{"compound": "MgY2Al", "space_group": "Fm-3m", "method": "DFT (r2SCAN)", "EPC constant λ": 0.216, "electronic MFP λ_e (T = 300 K) [nm]": 7.409}
{"compound": "TaWNb2C4", "space_group": "Pmm2", "system": "on the lattice of TaWMo2C4", "method": "DFT (PBEsol)", "EPC constant λ": 0.759, "electronic MFP λ_e (T = 300 K) [nm]": 2.990}